First-principles data

According to r²SCAN, YMg7 [Fm-3m] has an absorption cross section per unit volume of a small sphere in water from 400 to 700 nm of 17 μm²/μm³ and an absorption cross section per unit volume of a small sphere in water from 700 to 1350 nm of 3.5 μm²/μm³.

At the r²SCAN level, BaRh2Si [Pmmn] shows an absorption cross section per unit volume of a small sphere in water from 400 to 700 nm of 16 μm²/μm³ and an absorption cross section per unit volume of a small sphere in water from 700 to 1350 nm of 4.9 μm²/μm³.

According to r²SCAN, PtNiCo₄ [Pmmm, No. 47] has an absorption cross section per unit volume of a small sphere in water from 400 to 700 nm of 13 μm²/μm³ and an absorption cross section per unit volume of a small sphere in water from 700 to 1350 nm of 3.2 μm²/μm³.

According to r²SCAN, cubic Laves phase Fe₂Y has an absorption cross section per unit volume of a small sphere in water from 400 to 700 nm of 16 μm²/μm³ and an absorption cross section per unit volume of a small sphere in water from 700 to 1350 nm of 4.6 μm²/μm³.

At the r²SCAN level, MnCrNb₂ [P4/mmm, No. 123] shows an absorption cross section per unit volume of a small sphere in water from 400 to 700 nm of 7.6 μm²/μm³ and an absorption cross section per unit volume of a small sphere in water from 700 to 1350 nm of 4.3 μm²/μm³.

At the r²SCAN level, In₂ZnHf [P4/mmm, No. 123] shows an absorption cross section per unit volume of a small sphere in water from 400 to 700 nm of 10 μm²/μm³ and an absorption cross section per unit volume of a small sphere in water from 700 to 1350 nm of 5.5 μm²/μm³.

At the r²SCAN level, Sr2Ir3PdGe4 [P-4m2] shows an absorption cross section per unit volume of a small sphere in water from 400 to 700 nm of 27 μm²/μm³ and an absorption cross section per unit volume of a small sphere in water from 700 to 1350 nm of 4.6 μm²/μm³.

According to r²SCAN, Ni₃Mn [Pmmn, No. 59] has an absorption cross section per unit volume of a small sphere in water from 400 to 700 nm of 14 μm²/μm³ and an absorption cross section per unit volume of a small sphere in water from 700 to 1350 nm of 4.5 μm²/μm³.

According to r²SCAN, Ga₄InPt₃La₂ [P4̄m2, No. 115] has an absorption cross section per unit volume of a small sphere in water from 400 to 700 nm of 20 μm²/μm³ and an absorption cross section per unit volume of a small sphere in water from 700 to 1350 nm of 6.0 μm²/μm³.

At the r²SCAN level, Cu4AlSi [Cmcm] shows an absorption cross section per unit volume of a small sphere in water from 400 to 700 nm of 21 μm²/μm³ and an absorption cross section per unit volume of a small sphere in water from 700 to 1350 nm of 3.5 μm²/μm³.

At the r²SCAN level, Ag2GaSn [P21/m] shows an absorption cross section per unit volume of a small sphere in water from 400 to 700 nm of 12 μm²/μm³ and an absorption cross section per unit volume of a small sphere in water from 700 to 1350 nm of 2.4 μm²/μm³.

According to r²SCAN, MoPd4 [I4/m] has an absorption cross section per unit volume of a small sphere in water from 400 to 700 nm of 7.2 μm²/μm³ and an absorption cross section per unit volume of a small sphere in water from 700 to 1350 nm of 2.6 μm²/μm³.

At the r²SCAN level, Na2Li5Sn4 [R-3m] shows an absorption cross section per unit volume of a small sphere in water from 400 to 700 nm of 13 μm²/μm³ and an absorption cross section per unit volume of a small sphere in water from 700 to 1350 nm of 9.9 μm²/μm³.

According to r²SCAN, Ca₄GeSb [P4/mmm, No. 123] has an absorption cross section per unit volume of a small sphere in water from 400 to 700 nm of 8.6 μm²/μm³ and an absorption cross section per unit volume of a small sphere in water from 700 to 1350 nm of 2.7 μm²/μm³.

At the r²SCAN level, WZr₅ [Cm, No. 8] shows an absorption cross section per unit volume of a small sphere in water from 400 to 700 nm of 15 μm²/μm³ and an absorption cross section per unit volume of a small sphere in water from 700 to 1350 nm of 4.8 μm²/μm³.

According to r²SCAN, ZnAu₃Sc₄ [R3̄m, No. 166] has an absorption cross section per unit volume of a small sphere in water from 400 to 700 nm of 23 μm²/μm³ and an absorption cross section per unit volume of a small sphere in water from 700 to 1350 nm of 9.8 μm²/μm³.

According to r²SCAN, Sr2MgAu3Zn4 [P-4m2] has an absorption cross section per unit volume of a small sphere in water from 400 to 700 nm of 26 μm²/μm³ and an absorption cross section per unit volume of a small sphere in water from 700 to 1350 nm of 4.2 μm²/μm³.

According to r²SCAN, GaIrCa [Imma, No. 74] has an absorption cross section per unit volume of a small sphere in water from 400 to 700 nm of 24 μm²/μm³ and an absorption cross section per unit volume of a small sphere in water from 700 to 1350 nm of 5.5 μm²/μm³.

At the r²SCAN level, Ga₂PtPd₂Rh [Pmc2₁, No. 26] shows an absorption cross section per unit volume of a small sphere in water from 400 to 700 nm of 17 μm²/μm³ and an absorption cross section per unit volume of a small sphere in water from 700 to 1350 nm of 4.1 μm²/μm³.

According to r²SCAN, CoCrTi₂ [Fm3̄m, No. 225] has an absorption cross section per unit volume of a small sphere in water from 400 to 700 nm of 13 μm²/μm³ and an absorption cross section per unit volume of a small sphere in water from 700 to 1350 nm of 4.5 μm²/μm³.

At the r²SCAN level, In₃Zn₂Y₂ [Cmcm, No. 63] shows an absorption cross section per unit volume of a small sphere in water from 400 to 700 nm of 13 μm²/μm³ and an absorption cross section per unit volume of a small sphere in water from 700 to 1350 nm of 4.3 μm²/μm³.

According to r²SCAN, InPt₂Pr₂ [P4/mbm, No. 127] has an absorption cross section per unit volume of a small sphere in water from 400 to 700 nm of 16 μm²/μm³ and an absorption cross section per unit volume of a small sphere in water from 700 to 1350 nm of 7.0 μm²/μm³.

At the r²SCAN level, Zn₆CuRh [Pmm2, No. 25] shows an absorption cross section per unit volume of a small sphere in water from 400 to 700 nm of 17 μm²/μm³ and an absorption cross section per unit volume of a small sphere in water from 700 to 1350 nm of 3.7 μm²/μm³.

At the r²SCAN level, GaPt₄Sc₂Si₃ [P4̄m2, No. 115] shows an absorption cross section per unit volume of a small sphere in water from 400 to 700 nm of 15 μm²/μm³ and an absorption cross section per unit volume of a small sphere in water from 700 to 1350 nm of 7.1 μm²/μm³.

At the r²SCAN level, GaMgBaGe₂ [I4̄m2, No. 119] shows an absorption cross section per unit volume of a small sphere in water from 400 to 700 nm of 10 μm²/μm³ and an absorption cross section per unit volume of a small sphere in water from 700 to 1350 nm of 6.4 μm²/μm³.

According to r²SCAN, Cu₉Mn₃Nd₂P₇ [P6̄, No. 174] has an absorption cross section per unit volume of a small sphere in water from 400 to 700 nm of 12 μm²/μm³ and an absorption cross section per unit volume of a small sphere in water from 700 to 1350 nm of 3.3 μm²/μm³.

According to r²SCAN, B2 plutonium monoarsenide has an absorption cross section per unit volume of a small sphere in water from 400 to 700 nm of 15 μm²/μm³ and an absorption cross section per unit volume of a small sphere in water from 700 to 1350 nm of 4.6 μm²/μm³.

At the r²SCAN level, GaZnCuF₆ [P3̄1c, No. 163] shows an absorption cross section per unit volume of a small sphere in water from 400 to 700 nm of 2.7 μm²/μm³ and an absorption cross section per unit volume of a small sphere in water from 700 to 1350 nm of 1.8 μm²/μm³.

According to r²SCAN, InAu₅Mg₆ [Immm, No. 71] has an absorption cross section per unit volume of a small sphere in water from 400 to 700 nm of 6.5 μm²/μm³ and an absorption cross section per unit volume of a small sphere in water from 700 to 1350 nm of 1.7 μm²/μm³.

According to r²SCAN, ZnRh₃La₂Ge₄ [P4̄m2, No. 115] has an absorption cross section per unit volume of a small sphere in water from 400 to 700 nm of 22 μm²/μm³ and an absorption cross section per unit volume of a small sphere in water from 700 to 1350 nm of 6.2 μm²/μm³.

According to r²SCAN, La2Ni4ZnSn3 [P-4m2] has an absorption cross section per unit volume of a small sphere in water from 400 to 700 nm of 22 μm²/μm³ and an absorption cross section per unit volume of a small sphere in water from 700 to 1350 nm of 7.2 μm²/μm³.

According to r²SCAN, GaRh₂Y [R3̄m, No. 166] has an absorption cross section per unit volume of a small sphere in water from 400 to 700 nm of 17 μm²/μm³ and an absorption cross section per unit volume of a small sphere in water from 700 to 1350 nm of 4.4 μm²/μm³.